Simulation summary

We ran ωB97M-V//ωB97X-D3(BJ) on gaseous Al(vinyl) (name: vinylaluminium) and found that its 2S+1 (ground state) is 1.
We ran ωB97M-V//PBE0-D3(BJ) on gaseous GaEt and found that its ground-state 2S+1 is 1.
We ran ωB97M-V//ωB97X-D3(BJ) on gaseous Ru(cyclo[C(CHCH3)CHCHCHCHCH])(CH2CHCHCH2) and found that its multiplicity of the electronic ground state is 2.
When gaseous Mo(CO)2(PH3)⁺ (cation of: dicarbonyl(phosphine)molybdenum) is calculated with ωB97M-V//ωB97X-D3(BJ) (remark: a ground state's spin is unsure), the 2S+1 (ground state) is 2.
We ran ωB97M-V//ωB97X-D3(BJ) on gaseous Zr(OH)3⁻ (anion of: trihydroxozirconium) and found that its 2S+1 (ground state) is 1.
When gaseous Ru(CO)4(SMe2) is calculated with ωB97M-V//PBE0-D3(BJ), the ground-state 2S+1 is 1.
We ran ωB97M-V//ωB97X-D3(BJ) on gaseous Zr(NH2)(NMe2) (name: amido(dimethylamido)zirconium) (remark: a ground state's spin is unsure; spin-contaminated) and found that its 2S+1 (ground state) is 1.
When gaseous Al(acac)2⁻ (anion of: bis(acetylacetonato)aluminium) is calculated with ωB97M-V//ωB97X-D3(BJ) (remark: a ground state's spin is unsure; spin-contaminated), the 2S+1 (ground state) is 1.